Calculated properties

The fluorine interstitial (F(i)) in beta-Ga2O3 (-1 charge state, 1 × 10²⁰ defects per cm³, excluding phonon scattering by free carriers) was studied in PBEsol (partly with r2SCAN force constants) + T-matrix and Boltzmann transport (remark: the same calculation in r2SCAN missed its lab check on dopants that give free carriers; the defect's scattering is probably a little low; the longest shear waves are probably too slow), where its avg. phonon-defect scattering rate (ΔIFC only, f = 1 THz) equals 0.29 ns⁻¹. one added water molecule (whole or as two hydroxyls) in amorphous In-Zn oxide (In:Zn = 2:1) (at a site beside a void where it rests at charge 0 as two hydroxyls, with O bonded to Zn at 2.05 Å, In at 2.16 Å, In at 2.22 Å, and O bonded to Zn at 1.93 Å, In at 2.12 Å) was studied in r²SCAN (remark: a learned potential made the glass; not checked against measurements, and a related check on crystals missed; one site in one model), where its energy of two hydroxyls relative to the intact molecule equals -0.24 eV. Within harmonic transition-state theory on r2SCAN+rVV10//rev-vdW-DF2, the reaction CHCHO* → C2H2* + O* on Cu(111) (remark: the same calculation in rev-vdW-DF2 missed its lab check on barriers) is found to have a log10(k_f/s⁻¹) at 200 °C of -4.3, a log10(k_f/s⁻¹) at 300 °C of -1.3, a log10(k_f/s⁻¹) at 400 °C of 0.8 and a log10 of the backward rate constant in site⁻¹ s⁻¹ at 300 °C and unit coverages of 1.5. Within HSE06, a tungsten dopant on a hafnium site (W(Hf)) in m-HfO2 (charge 0, spin 1, about C1 symmetry, nucleus: Hf with 7 O at 2.05 to 2.24 Å, 3.42 Å from the atom with the most spin) (remark: hardly checked against measurements for such a metal; the isotropic part lacks core polarization) is found to have a principal component of A(¹⁷⁷Hf) with the smallest absolute value of 4.81 MHz, a principal component of A(¹⁷⁷Hf) with the second-largest magnitude of 5.20 MHz and a ¹⁷⁷Hf principal hyperfine coupling constant (largest in magnitude) of 5.61 MHz. A surface Ni atom (bonded to H, 6 Al and 4 Ni, and to B of the adsorbate; 0.1 Å below the adsorbate-free surface's top heavy atom) beside reacted B2H6 (split into B2H5 (on Al and Ni) and H (on Ni)) on clean (110)-oriented NiAl surface (θ = 1.08 nm⁻²) was studied in r2SCAN ΔSCF on r2SCAN+rVV10 geometries (remark: its lab check passed, but had no case like this; other products may be lower), where its Ni 2p3/2 binding energy (referenced to the Fermi level, calibrated to one measured line) equals 852.91 eV, its binding energy offset of the nickel 2p3/2 photoemission peak from the substrate's own peak equals 0.04 eV, its initial-state component of the Ni 2p3/2 binding energy shift with respect to the substrate line equals 0.02 eV and its Ni 2p3/2 final-state shift vs. the substrate line equals 0.02 eV. An unsupported nanowire of diameter 0.45 nm with its axis along [110], made of Nb in Im-3m, cubic (4 atoms/cell) was studied in RPBE on rescaled r2SCAN geometries (remark: this method missed its lab check on elements' work functions; run without spin, though it may be magnetic), where its work function Φ equals 3.43 eV. Within ωB97M-V//ωB97X-D3(BJ), the gas-phase dissociation RhF2(NH2) → RhF2 + NH2 (remark: not checked against measurements; a ground state's spin is unsure) is found to have a BDE at 0 K of 1.79 eV. Within ωB97M-V//r2SCAN+rVV10, the reaction C4H11O2Si* + H* → C4H10 + H2O2Si* at a full inhibitor layer of butyltrihydroxysilane (bound by Si(nBu)(OH)3 + H* → SiC4H11O2* + H2O; 2.8 per nm²) on a-SiO2 with an OH site density of 4.1 sites/nm² (1.45 nm² of surface per supercell) (remark: r2SCAN+rVV10 missed its lab check on layers' densities and losses; one patch of a glass that a learned potential made; the slab has a lower form) is found to have an E_rxn, adsorbed final state of -0.97 eV, an energy of reaction to the separated products of -0.54 eV and an E_des of the gaseous product of 0.43 eV. Within rev-vdW-DF2//r2SCAN+rVV10, bis(ethylbenzene)molybdenum adsorbed on a full inhibitor layer of ethanol (bound by EtOH → C2H5O* + ½ H2; 6.7 per nm²), less one molecule per cell, on clean TiN (100) facet (1.78 nm² of surface per supercell) (remark: not checked against measurements) is found to have a molecular ΔE_ads (negative for binding) of -0.74 eV. the gas-phase reaction SiF3I → SiF2I + F was studied in PBE0-D3(BJ), where its Si-F bond length to the leaving ligand in the reactant equals 1.570 angstrom, its total Wiberg-Mayer bond index to the leaving ligand equals 0.68, its relaxed force constant of the bond that breaks equals 593 N/m, its net charge on the dissociating ligand in the undissociated reactant from Bader analysis equals -0.84 e and its electronic dissociation energy to unrelaxed fragments equals 637 kJ/mol. Within scalar-relativistic r2SCAN, an isolated pair of neutral Be and Tl atoms (lowest electronic state found, the interaction energy over the bare nuclei's repulsion) (remark: not checked against measurements; lacks spin-orbit coupling, which matters here) is found to have an interatomic screening function at 0.7 Å separation of 0.0296, an interatomic screening function at 0.8 Å separation of 0.0208, an interatomic screening function at 0.9 Å separation of 0.0148, an interatomic screening function at 1 Å separation of 0.0106, an interatomic screening function at 1.1 Å separation of 0.00765 and an interatomic screening function at 1.2 Å separation of 0.00556. Within LAK ΔSCF on r2SCAN geometries, the nearest metal to an H on metal at an O vacancy holding one H (charge -1; with two electrons trapped on metals) in non-crystalline In-Zn oxide of metal composition In:Zn = 1:3 (remark: not checked against measurements; a learned potential made the glass; most sites may ionize in a larger cell; some sites include a lasting rearrangement of the glass; most sites are probably less stable than at charge +1) is found to have a site-to-site variation (1σ) in the Zn 2p core-level shift across the 8 sites where the atom in question is Zn of 0.29 eV. Within HSE06 ΔSCF on r2SCAN+rVV10 geometries, a surface O atom (bonded to 2 La, and to Zr of the adsorbate; level with the adsorbate-free surface's top heavy atom) beside the adsorbed product of the step O-H* + ZrCp(NMe2)3 → O-Zr(C5H5)(NMe2)2* + HNMe2 on hydroxylated (0001) slab of hexagonal La2O3 (OH coverage: 10.0 nm⁻²) (θ = 0.83 nm⁻²) (remark: its lab check passed, but had no case like this; one of several forms of this termination; the surface is metastable, as it has a lower form; the substrate's O line converged slowly; the product may have lower forms; a little less sure, as it converged slowly) is found to have a binding energy offset of the oxygen 1s photoemission peak from the substrate's own peak of 0.62 eV. gaseous GeF3(NH2) (name: aminotrifluorogermane) was studied in B2GP-PLYP-D3(BJ)//ωB97X-D3(BJ) (remark: not checked against measurements), where its vertical ionization potential equals 11.71 eV, its adiabatic ionisation potential (AIP) equals 10.74 eV, its adiabatic electron affinity equals 0.68 eV and its anion vertical electron detachment energy (VEDE) equals 3.12 eV. Within harmonic transition-state theory on rev-vdW-DF2, the elementary step cyclo[CH(O)CHCHCHCHCH]* → cyclo[CCH(O)CHCHCHCH]* + H* on the Ru(10-11) surface (remark: this method missed its lab check on barriers) is found to have a log10(k_f/s⁻¹) at 200 °C of 7.3, a log10(k_f/s⁻¹) at 300 °C of 8.3, a log10(k_f/s⁻¹) at 400 °C of 9.1 and a log10 of the backward rate constant in site⁻¹ s⁻¹ at 300 °C and unit coverages of 8.0. An O atom (bonded to 2 In and 1 Ga; 2.88 Å from the defect) at interstitial H (charge -1; as a hydroxyl; nearest metals Ga at 2.5 Å, In at 2.8 Å, Zn at 3.1 Å, Ga at 3.2 Å and Zn at 5.4 Å) in amorphous InGaZnO4 of low density (5.24 g/cm³) was studied in LAK on r2SCAN geometries (remark: such values missed their lab check; a learned potential made the glass; it may ionize in a larger cell; metals trap two of the electrons, and in HSE06 such forms are almost never as stable as charge +1; includes a lasting rearrangement of the glass), where its nuclear quadrupole coupling constant C_Q of ¹⁷O equals 3.69 MHz. Within r²SCAN, a carbon dopant on an arsenic site (C(As)) in zinc-blende AsGa in F-43m, cubic (charge -1, atom: As with 4 Ga at 2.45 to 2.52 Å, 3.9 Å from the defect) is found to have a ground-state Bader charge of As of -0.68 e and a Bader charge difference Δq of As (defective minus pristine crystal) of -0.01 e. wurtzite Al0.67Sc0.33N with Ti on 6.25% of the cation sites and compensating vacancies on 2.08% of the cation sites (stress-free, one quasi-random Al28Sc16Ti3N48 cell) was studied in r2SCAN+rVV10, where its ECN of Al equals 4.0, its mean bond length at Al sites equals 1.906 angstrom, its ECN of Sc equals 4.1, its mean bond length at Sc sites equals 2.088 angstrom, its ECN of Ti equals 4.1 and its mean bond length at Ti sites equals 1.949 angstrom. Within PBE0-D3(BJ)//ωB97X-D3(BJ), the gas-phase ion-pair formation e⁻ + AlH(NHtBu) → AlH⁻ + NHtBu⁺ (rearranged) + e⁻ (remark: not checked against measurements) is found to have an E_th (thermochemical, 0 K) of 7.47 eV. In the lab, Al (Fm-3m) shows a mean surface energy of 0.98 J/m². The (301) surface of Al in Fm-3m (unreconstructed, vicinal to (100)) was studied in PBEsol (remark: not checked against measurements), where its specific surface energy equals 1.2 J/m2. A germanium dopant on a phosphorus site (Ge(P)) in zinc-blende AlP in F-43m, cubic (-1 charge state, 1 × 10²⁰ defects per cm³, excluding phonon scattering by free carriers) was studied in r2SCAN + T-matrix and Boltzmann transport (remark: this method missed its lab check on dopants that give free carriers; the defect's scattering is probably a little low), where its avg. phonon-defect scattering rate (ΔIFC only, f = 1 THz) equals 0.013 ns⁻¹, its avg. phonon-defect scattering rate (ΔIFC only, f = 1.5 THz) equals 0.072 ns⁻¹, its avg. phonon-defect scattering rate (ΔIFC only, f = 2 THz) equals 0.27 ns⁻¹, its avg. phonon-defect scattering rate (ΔIFC only, f = 3 THz) equals 3.0 ns⁻¹, its avg. phonon-defect scattering rate (ΔIFC only, f = 4 THz) equals 28 ns⁻¹ and its avg. phonon-defect scattering rate (ΔIFC only, f = 6 THz) equals 33 ns⁻¹. o-ZrO2 (Pca2₁, polar) ((001) orientation, 0% biaxial strain, uniform P reversal, +P → tetragonal → -P) was studied in r²SCAN (remark: the same calculation in r2SCAN+rVV10 missed its lab check; real films switch at far lower fields), where its intrinsic switching field from the maximum slope of the energy path, forward equals 10.6 MV/cm and its intrinsic coercive field from max. dE/dP along the path, backward switching equals 10.6 MV/cm. Within optB88-vdW//rev-vdW-DF2, adsorbed CH3C(C)CH on Si-terminated Mo5Si3(110) (remark: the same calculation in rev-vdW-DF2 missed its lab check) is found to have a ΔE_form (ref. CH4(g) and H2(g)) of 4.04 eV. Within r2SCAN+rVV10, a loss peak (mostly the C-H stretch of CH bonded to three C) in the infrared difference spectrum (after less before, reacting groups only, field normal to the surface, 20 cm-1 line width) of the step C-H* + HfCl4 → C-HfCl3* + HCl on diamond(111), with one H on each top C atom (0.9 nm² cell) (remark: the product may have lower forms) is found to have a harmonic frequency ω of 2920 cm-1.